First-principles data

| Formula | Symmetry | measured | Functional | Shear elastic modulus [GPa] | Young modulus [GPa] |
|---|---|---|---|---|---|
| Zr4RhAg | P4/mmm | - | r2SCAN | 47 | 125 |
| MgNiIr | Imma, orthorhombic | - | r2SCAN | 77 | 202 |
| Y5SnTe5 | C2/m, monoclinic | - | r²SCAN+rVV10 | 33 | 82 |
| LaPt4B | P6/mmm, hexagonal | - | r2SCAN | 71 | 189 |
| SrTm7Ta8C16 | P-1, triclinic | - | r2SCAN | 160 | 386 |
| KAuCd3 | I4mm | - | r2SCAN | 10 | 27 |
| Hf5N2 | C2/c, monoclinic | - | PBEsol | 91 | 233 |
| FeIn31O32 | I4mm | - | r2SCAN | 27 | 75 |
| Tm2AlC | P6_3/mmc, hexagonal | - | r2SCAN | 44 | 110 |
| Ag16Hg8CoSn7Se8S24 | Cm, monoclinic | - | r²SCAN+rVV10 | 12 | 33 |
| HfSnSe | P4/nmm, tetragonal | - | r2SCAN | 55 | 140 |
| ScNbFe4 | F-43m, cubic | - | r2SCAN | 87 | 215 |
| Sc2Rh5Sb | Pbam | - | r2SCAN | 88 | 228 |
| Zr7Ta8ZnC16 | P-1, triclinic | - | r2SCAN | 199 | 481 |
| NbTeSe | P2_1/m, monoclinic | - | r²SCAN+rVV10 | 25 | 63 |
| YMoC2 | Pnma | - | r²SCAN+rVV10 | 115 | 291 |
| Sr4Ag3In | Pmm2, orthorhombic | - | r2SCAN | 12 | 33 |
| Y6Ga2O | P2_1/c, monoclinic | - | r2SCAN | 36 | 91 |
| MoB | I4_1/amd, tetragonal | Young's modulus 345 GPa (α, 298 K) | r2SCAN | 217 | 533 |
| LiPd2Bi2 | Immm, orthorhombic | - | r2SCAN | 20 | 56 |
| PbMg4Fe3P16O48 | P-1 | - | r²SCAN+U | 38 | 95 |
| Pb31GeSe32 | R3m | - | LDA | 31 | 78 |
| Ag2HgGeTe4 | I-42m, tetragonal | - | r²SCAN+rVV10 | 13 | 36 |
| Ti2TaC2 | C2/m, monoclinic | - | r2SCAN | 134 | 334 |